Simulation summary

We ran LDA on As2 O1 Sr4 (space group I4/mmm) and found that its shear modulus (Hill average) is 37.99 GPa, its Young's modulus (Hill average) is 93.29 GPa, its elastic constant C11 is 127.2 GPa, its elastic constant C12 is 21.04 GPa and its elastic constant C13 is 27.10 GPa.
When Pt1 S4 Sn1 (space group C2/m) is calculated with HSE06@PBE, the calculated band gap is 1.23 eV.
When Ru2 Ti1 W1 (space group P4/mmm) (+3% biaxial strain in (001), no Poisson relaxation) is calculated with PBEsol, the mean distance to the nearest neighbour is 2.676 Å, the shortest distance from W to its first shell of neighbours is 2.766 Å and the longest distance from W to its first shell of neighbours is 3.274 Å.
When P1 Pb1 Sb1 Zn2 (space group P4mm) is calculated with PW91, the density of states within about 0.2 eV of the Fermi level is 0.377 states/eV per atom.